First-principles data

cyclo[CH(SiCl3)CHCHCHCH]* dissociation to cyclo[CH(SiCl2)CHCHCHCH]* + Cl* over the Sc/Si-terminated (010) surface of ScSi (indexed with c < a < b); harmonic transition-state theory on rev-vdW-DF2 (remark: this method missed its lab check on barriers; the program warned about an electronic state); common logarithm of the rate constant of the back reaction in s⁻¹ per site, at 300 °C and unit coverages: -10.7
surface reaction Ta(CH3)3Cl2(ads) + AlH2(ads) → Ta(CH3)3Cl(ads) + AlH2Cl(ads) on Al-terminated Al3Ta(110); harmonic transition-state theory on r2SCAN+rVV10//rev-vdW-DF2 (remark: the same calculation in rev-vdW-DF2 missed its lab check on barriers; the path may rise further; only an estimate, as no saddle converged); common logarithm of the rate constant of the back reaction in s⁻¹ per site, at 300 °C and unit coverages: -9.1
cyclo[CCCHCHCH](ads) → CHCHCHCC(ads) on the Si-terminated (10-12) surface of NbSi2; harmonic transition-state theory on RPBE//rev-vdW-DF2; base-10 logarithm of the reverse reaction rate constant in s⁻¹ at 300 °C: 0.8
NH3* + I* → NH2* + HI* on the Si-terminated TiSi(210) surface (b < c < a); harmonic transition-state theory on rev-vdW-DF2 (remark: this method missed its lab check on barriers); common logarithm of the rate constant of the back reaction in s⁻¹ per site, at 300 °C and unit coverages: 11.0
surface reaction Mo(OH)F4* + H* ⟶ MoF4* + H2O* on the Mo(110) slab; harmonic transition-state theory on RPBE//rev-vdW-DF2 (remark: a lower path, on which other bonds change too, may exist; a lower minimum than the products' lies just after the saddle); common logarithm of the rate constant of the back reaction in s⁻¹ per site, at 300 °C and unit coverages: 3.2
CHCHCHCHCH* dissociation to CHCHCHCCH* and H* on NiSi(010) with mixed Ni/Si termination (indexed with b < a < c); harmonic transition-state theory on RPBE//rev-vdW-DF2; common logarithm of the rate constant of the back reaction in s⁻¹ per site, at 300 °C and unit coverages: 2.9
the reaction Ru(C2H5)Cp(CO)2* → Ru(C2H4)Cp(CO)2* + H* on Ru(10-11); harmonic transition-state theory on rev-vdW-DF2 (remark: this method missed its lab check on barriers; a ligand is bound by another atom than usual); common logarithm of the rate constant of the back reaction in s⁻¹ per site, at 300 °C and unit coverages: -9.2
CoH(PF3)2* dissociation into CoH(PF3)* and PF3* on the Al/Co-terminated CoAl(110) surface; harmonic transition-state theory on RPBE//rev-vdW-DF2 (remark: a ligand is bound by another atom than usual; the program warned about an electronic state; no saddle, as the path falls straight to the products); common logarithm of the rate constant of the back reaction in s⁻¹ per site, at 300 °C and unit coverages: 8.6
bond cleavage in CH3NCH2* yielding CH2NCH2* and H* on the Mo/N-terminated (001) facet of β-phase Mo2N; harmonic transition-state theory on r2SCAN+rVV10//rev-vdW-DF2 (remark: the same calculation in rev-vdW-DF2 missed its lab check on barriers; the program warned about an electronic state); common logarithm of the rate constant of the back reaction in s⁻¹ per site, at 300 °C and unit coverages: 5.6
step H2O* + Cl* → HCl* + OH* on Al3Ti(110) with Al termination; harmonic transition-state theory on RPBE//rev-vdW-DF2; common logarithm of the rate constant of the back reaction in s⁻¹ per site, at 300 °C and unit coverages: 9.5
Si-precovered Ir(111) (16.5 × 10¹⁴ Si cm⁻²): H2* → 2 H*, lateral cell area: 1.03 nm²; harmonic transition-state theory on optB88-vdW//rev-vdW-DF2 (remark: the same calculation in rev-vdW-DF2 missed its lab check on clean surfaces' barriers; the layer has a lower arrangement that the search missed; the layer is metastable); common logarithm of the rate constant of the back reaction in s⁻¹ per site, at 300 °C and unit coverages: -2.3; log10 of the reactive uptake coefficient per gas-surface collision at T = 300 °C: -6.8
SiFI2* decomposition to SiI2* + F* on the Si termination of C49-TiSi2(021) in the a < c < b cell setting; harmonic transition-state theory on r2SCAN+rVV10//rev-vdW-DF2 (remark: the same calculation in rev-vdW-DF2 missed its lab check on barriers; an adsorbate has partly split; the surface itself rearranges; only an estimate, as no saddle converged); common logarithm of the rate constant of the back reaction in s⁻¹ per site, at 300 °C and unit coverages: 4.7
formation of CH4* and Si* from SiCH3* and H* on the Ni-terminated (100) facet of delta-Ni2Si (axis convention b < a < c); harmonic transition-state theory on RPBE//rev-vdW-DF2 (remark: the surface itself rearranges); common logarithm of the rate constant of the back reaction in s⁻¹ per site, at 300 °C and unit coverages: -5.2
SiCl3CH3* → CH3* + SiCl3* on Si-terminated TaSi2(10-12); harmonic transition-state theory on RPBE//rev-vdW-DF2; common logarithm of the rate constant of the back reaction in s⁻¹ per site, at 300 °C and unit coverages: -3.9; log10 of the reactive uptake coefficient per gas-surface collision at T = 300 °C: -23.2
elementary step cyclo-CH(SiI3)CHCHCHCH* → (Cp)* + SiI3* on the Si termination of PtSi(011) (cell axes b < a < c); harmonic transition-state theory on RPBE//rev-vdW-DF2 (remark: a pose with a barely broken bond is lower); common logarithm of the rate constant of the back reaction in s⁻¹ per site, at 300 °C and unit coverages: 1.1
the reaction ring-C6* → chain-C6* on Ru/Si-terminated CsCl-type RuSi(110), chain-C6: a chain of bare carbon atoms, ring-C6: a ring of bare carbon atoms; harmonic transition-state theory on r2SCAN+rVV10//rev-vdW-DF2 (remark: the same calculation in rev-vdW-DF2 missed its lab check on barriers); base-10 logarithm of the reverse reaction rate constant in s⁻¹ at 300 °C: -0.3